| Compound | System | Method | Shortest bond from adsorbate C to surface Rh [Å] | Shortest bond from adsorbate O to surface Rh [Å] | C-H bond length within the adsorbate [Å] | C-O bond length within the adsorbate [Å] |
|---|---|---|---|---|---|---|
| HCO on MeCp-covered Rh(111) (MeCp coverage 1.9 nm⁻²) | 1.57 nm² cell | rev-vdW-DF2 | 2.07 | 2.10 | 1.11 | 1.30 |